First-principles data

When an unsupported 6-cation-layer ZrO₂ (111) slab cleaved from the monoclinic P21/c phase (bare, doped with 2 Gd for Zr and 1 O vacancy per 49 Å² cell, dopants in the outermost cation layer) is calculated with r²SCAN+rVV10 (remark: not checked against measurements), the ⟨ECoN⟩ of Gd is 5.5, the average bond length d_avg at the Gd site is 2.313 Å, the mean net atomic charge of Gd from Bader analysis is 2.14 e, the Gd–Gd NN distance is 3.69 Å, the minimum distance r_min from Gd to the O vacancy site is 1.93 Å and the mean Δ(bond vector) far from dopants is 0.01 Å.